First-principles data

When Cs2RbKF4 (space group P2/m) is calculated with GGA-PBEsol, the mean high-frequency relative permittivity is 2.285 and the long-wavelength index of refraction (isotropic average) is 1.512. When tetragonal RuGe$_2$ (space group I4/mcm, tetragonal) is calculated with HSE, the density of states within about 0.4 eV of the Fermi energy is 0.377 states/eV per atom, the Voigt–Reuss–Hill shear modulus is 86.16 GPa, the Young's modulus (Voigt–Reuss–Hill average) is 222.8 GPa, the C11 is 307.7 GPa, the C12 is 125.5 GPa and the C13 is 106.0 GPa.